Simulation summary

r²SCAN+rVV10 gives monoclinic Br8HgSn4 [C2/m] a volume per atom of 34 Å3/atom.

r2SCAN meta-GGA gives SrPdGa [Pbcm] an average atomic basin volume of strontium from Bader analysis of 20.4 Å^3, an average atomic basin volume of palladium from Bader analysis of 26.2 Å^3 and an average atomic basin volume of gallium from Bader analysis of 21.6 Å^3.

r2SCAN meta-GGA gives monoclinic LaO6TaTi [C2] an electron occupation of the 5d subshell per lanthanum atom of 1.0, an occupied La 5d band center relative to the valence band maximum of -2.56 eV, an electron occupation of the 4f subshell per lanthanum atom of 0.2, an occupied La 4f band center relative to the valence band maximum of -1.56 eV, an electron occupation of the 3d subshell per titanium atom of 1.9 and an occupied Ti 3d band center relative to the valence band maximum of -2.84 eV.

r²SCAN+U gives monoclinic Ba4O12ScU3 [C2/m] an electron occupation of the 5f subshell per uranium atom of 2.7, an occupied U 5f band center relative to the valence band maximum of -2.14 eV, an electron occupation of the 2p subshell per oxygen atom of 4.9 and an occupied O 2p band center relative to the valence band maximum of -4.45 eV.

r2SCAN meta-GGA predicts that Sc4C2Bi [R-3m] has an elastic modulus c11 of 202 GPa, an elastic modulus c12 of 59.9 GPa, an elastic modulus c13 of 32.6 GPa, an elastic modulus c33 of 164 GPa, an elastic modulus c44 of 23.3 GPa and an elastic modulus c14 of 4.6 GPa.

r²SCAN+rVV10 gives CsErCdTe3 [Cmcm] an E_form of -1.3 eV per atom.

r2SCAN meta-GGA gives tetragonal Co4Fe3Ge [P4/mmm] an absorptive part of the interband relative permittivity at 0.5 eV of 30, an absorptive part of the interband relative permittivity at 0.75 eV of 17, an absorptive part of the interband relative permittivity at 1 eV of 14, an absorptive part of the interband relative permittivity at 1.25 eV of 23, an absorptive part of the interband relative permittivity at 1.5 eV of 21 and an absorptive part of the interband relative permittivity at 2 eV of 26.

r²SCAN+U gives orthorhombic F6KMgMo [Imma] a valence band effective density of states Nv at 300 K of 2.6e+20 per cm³, a separation of the two highest valence bands in the VBM spin channel of 0.23 eV and a splitting between the highest spin-up and highest spin-down valence states of 2.85 eV.